First-principles data

Q: What does r2SCAN+D3(BJ) give for LaAu4AgGa2 in R-3m (remark: doubtful)?
A: The density of states within about 0.4 eV of the Fermi energy is 0.331 states/eV per atom.

Task: estimate the r2SCAN meta-GGA result for Ge5S6 in C2/m.
Answer: density of states within about 0.4 eV of the Fermi energy 0.310 states/eV per atom

Q: What does HSE06 hybrid DFT give for a neutral Hf vacancy in Hf4SnGe in P4/mcc (24-atom cell)?
A: The density of states within about 0.4 eV of the Fermi energy is 0.517 states/eV per atom.

Q: What does HSE06 hybrid DFT give for Ga_Co^{×} in Ga3Co2Ba in Cmcm (24 atoms per supercell)?
A: The density of states within about 0.4 eV of the Fermi energy is 0.422 states/eV per atom.

Task: estimate the r2SCAN meta-GGA result for Al3CuCo3Ru in P4mm.
Answer: density of states within about 0.4 eV of the Fermi energy 0.560 states/eV per atom, electron spin polarization in an energy window around EF -38.70 % and largest atomic spin magnetic moment 2.002 μ_B

Q: What does HSEsol give for AlInSc2C in P4/mmm?
A: The density of states within about 0.4 eV of the Fermi energy is 0.154 states/eV per atom, the shear modulus (VRH average) is 92.89 GPa, the Young's modulus (Voigt–Reuss–Hill average) is 220.4 GPa, the elastic tensor component C11 is 247.9 GPa, the elastic tensor component C12 is 22.26 GPa and the elastic tensor component C13 is 76.54 GPa.

Task: estimate the vdW-DF2 result for Al5Ni2Co2Ru in Cm.
Answer: density of states within about 0.4 eV of the Fermi energy 0.438 states/eV per atom, electron spin polarization in an energy window around EF 2.21 % and largest atomic spin magnetic moment 0.707 μ_B

Task: estimate the BLYP result for Al_Ge in Ir2Ti3Ge3 in P-62m (1 in every 9 substituted).
Answer: density of states within about 0.4 eV of the Fermi energy 0.655 states/eV per atom

Q: What does DFT-LDA give for S_Pd^{×} in Bi2Pd3S2 in I2_13 (28 atoms per supercell)?
A: The density of states within about 0.4 eV of the Fermi energy is 0.317 states/eV per atom.

Task: estimate the DFT (PBEsol) result for Sn2Sc8Se3S3 in C2/m.
Answer: density of states within about 0.4 eV of the Fermi energy 0.470 states/eV per atom, shear modulus (VRH average) 46.79 GPa, Young's modulus (Voigt–Reuss–Hill average) 119.2 GPa, enthalpy of mixing ΔH_mix from the Cmmm end members Sc4SnSe3 and Sc4SnS3 14.43 meV/atom, VRH Poisson's ratio 0.273 and longitudinal sound velocity vl (polycrystalline) 5.554 km/s

Q: What does SCAN give for YB6 in Pm-3m?
A: The density of states within about 0.4 eV of the Fermi energy is 0.121 states/eV per atom.

Q: What does DFT (PBEsol) give for Zn_Au in AuYLaSi3 in Fmmm (1 in every 4 substituted)?
A: The density of states within about 0.4 eV of the Fermi energy is 0.346 states/eV per atom.

Q: What does r2SCAN+SOC give for S_P in Pd2BaPSb in Fmmm (1 in every 6 substituted)?
A: The density of states within about 0.4 eV of the Fermi energy is 0.405 states/eV per atom.

Task: estimate the r2SCAN+SOC result for Li_Ag in Al7Ag in Fm-3m (1 in every 4 substituted).
Answer: density of states within about 0.4 eV of the Fermi energy 0.334 states/eV per atom

Task: estimate the mBEEF result for Si substituting for C (next to 6 V) in Ta2Nb2V3C7 in R-3m (4.76% Si).
Answer: density of states within about 0.4 eV of the Fermi energy 0.477 states/eV per atom

Task: estimate the HSE06 hybrid DFT result for Br_Se in Nb5Se4 in I4/m (1 in every 12 substituted).
Answer: density of states within about 0.4 eV of the Fermi energy 0.415 states/eV per atom

Task: estimate the r2SCAN+SOC result for Cd substituting for In in Pt4In in C2/c (1 in 6).
Answer: density of states within about 0.4 eV of the Fermi energy 0.626 states/eV per atom

Q: What does optB88-vdW give for Ru_Fe in Fe4VTa in F-43m (1 in every 16 substituted) (remark: doubtful)?
A: The density of states within about 0.4 eV of the Fermi energy is 1.402 states/eV per atom, the electron spin polarization in an energy window around EF is -4.12 %, the cell spin magnetic moment is 9.449 μ_B and the largest atomic spin magnetic moment is 0.939 μ_B.

Task: estimate the r2SCAN+SOC result for a neutral C interstitial in Ti5TaIn4 in P4/mmm (40-atom cell).
Answer: density of states within about 0.4 eV of the Fermi energy 0.797 states/eV per atom

Q: What does optB88-vdW give for S_N (next to 2 Cr) in CrU2N3 in Immm (16.7% S doping)?
A: The density of states within about 0.4 eV of the Fermi energy is 1.408 states/eV per atom, the electron spin polarization in an energy window around EF is 33.61 %, the cell spin magnetic moment is 4.349 μ_B and the largest atomic spin magnetic moment is 1.264 μ_B.

Task: estimate the HISS result for a neutral Cu vacancy in Sr2NiCuAs2 in P-6m2 (24-atom cell) (remark: doubtful).
Answer: density of states within about 0.4 eV of the Fermi energy 0.326 states/eV per atom

Task: estimate the HSE06 hybrid DFT result for a neutral Au vacancy (site 3 of 5) in Au5Ag in Amm2 (36-atom cell).
Answer: density of states within about 0.4 eV of the Fermi energy 0.257 states/eV per atom

Task: estimate the r2SCAN meta-GGA result for Ti_Ru^{×} (site 2 of 2) in Ru3TiO8 in P2/m (48 atoms per supercell).
Answer: density of states within about 0.4 eV of the Fermi energy 0.607 states/eV per atom

Q: What does AM05 give for Sn substituting for Ti (site 2 of 3) in Ti2S3 in R-3 (1 in 12)?
A: The density of states within about 0.4 eV of the Fermi energy is 0.642 states/eV per atom.